Formula; System; Theory; Nearest-neighbor Nb-Se distance (charge state +2) [Å]; Displacement of Nb from the lattice site in charge state +2 [Å]; Nearest-neighbor Nb-Se distance (charge state +1) [Å]; Displacement of Nb from the lattice site in charge state +1 [Å]; Nearest-neighbor Nb-Se distance (charge state 0) [Å]; Displacement of Nb from the lattice site in charge state 0 [Å]
monoclinic As2Se3; arsenic-site niobium, on the 4e site with 3 Se neighbours at a mean 2.43 Å; HSE06; 2.33; 0.65; 2.43; 0.65; 2.48; 0.50